First-principles data

Q: What does LAK on r2SCAN geometries give for Si (Fd-3m) with V on 1.56% of the Si sites (7.7×10²⁰ cm⁻³) (periodic array of neutral dopants, at the undoped r2SCAN lattice, no spin-orbit coupling) (remark: not checked against measurements)?
A: The mean energy of the minority-spin V d level in the conduction band relative to the VBM is 1.82 eV, the E_min − E_VBM of the minority-spin V d level in the conduction band is 1.24 eV, the upper edge of the minority-spin V d resonance in the conduction band relative to the VBM is 2.70 eV, the electron occupancy of the spin-down (minority) V d level in the conduction band is 0.0 % and the minority-spin V d conduction-band level weight on V is 52 %.